AgBS$_{2}$ (space group C2/c); PBEsol; bulk modulus: 33 GPa
SrSiS$_{3}$ (space group Pm$\bar{3}$m); r2SCAN; bulk modulus: 75 GPa
MgTi$_{2}$O$_{4}$ (magnesium titanium oxide) (space group Cmcm); SevenNet-l3i5 (machine-learned potential); bulk modulus: 177 GPa
Ca-Ag-Au-Bi compound Ca$_{4}$Ag$_{2}$AuBi (space group R$\bar{3}$m); r2SCAN; bulk modulus: 41 GPa